{"compound": "tetragonal MgGeO2", "space_group": "P4/nmm", "method": "DFT-PBE", "remark": "doubtful: it includes the strain energy of another functional's geometry", "E_f [eV/atom]": -1.51}
{"compound": "EuZnAs", "space_group": "P213", "method": "PBE+U", "E_f [eV/atom]": -0.62}
{"compound": "alpha-cristobalite SiO2", "method": "DFT-PBE", "E_f [eV/atom]": -2.70, "experimental value": "formation enthalpy -909 kJ/mol (α-cristobalite, 298 K)"}
{"compound": "monoclinic Cu2V2O7", "space_group": "C2/m", "method": "rSCAN", "remark": "doubtful: it includes the strain energy of another functional's geometry", "E_f [eV/atom]": -1.86}
{"compound": "orthorhombic Pb3SnTi2O9", "space_group": "Cmm2", "method": "DFT-r2SCAN", "remark": "doubtful: it includes the strain energy of another functional's geometry", "E_f [eV/atom]": -2.26}
{"compound": "hexagonal Ni4GeSi", "space_group": "P-6m2", "method": "DFT-r2SCAN", "E_f [eV/atom]": -0.36}
{"compound": "trigonal Cu3In5Al", "space_group": "P3m1", "method": "PW91", "remark": "doubtful: it includes the strain energy of another functional's geometry", "E_f [eV/atom]": 0.00}
{"compound": "Ba2Ru2N3F3", "space_group": "Fmm2", "method": "SCAN", "remark": "doubtful: it includes the strain energy of another functional's geometry", "E_f [eV/atom]": -1.54}
{"compound": "rhombohedral Mg2SnSiO6", "space_group": "R3", "method": "DFT (LDA)", "remark": "doubtful: it includes the strain energy of another functional's geometry", "E_f [eV/atom]": -2.73}
{"compound": "orthorhombic EuReC4", "space_group": "Pbam", "method": "PBE+U", "E_f [eV/atom]": 0.54}
{"compound": "AuInS2", "space_group": "C2/m", "method": "DFT-PBE", "E_f [eV/atom]": -0.18}
{"compound": "hexagonal ZrTiGe2", "space_group": "P-6m2", "system": "initial structure: P-6m2", "method": "DFT (LDA)", "E_f [eV/atom]": -0.70}
{"compound": "cubic Fe7Mo", "space_group": "Im-3m", "method": "DFT-PBEsol", "remark": "doubtful", "E_f [eV/atom]": 0.04}
{"compound": "TiSSe", "space_group": "P-6m2", "system": "P-6m2 order with 50% unlike pairs", "method": "rev-vdW-DF2", "E_f [eV/atom]": -1.22}
{"compound": "orthorhombic BaPbZr2O6", "space_group": "Pmm2", "method": "DFT-PBE", "E_f [eV/atom]": -2.89}
{"compound": "orthorhombic Hf3ZrO8", "space_group": "Cmmm", "method": "SCAN", "remark": "doubtful: it includes the strain energy of another functional's geometry", "E_f [eV/atom]": -3.83}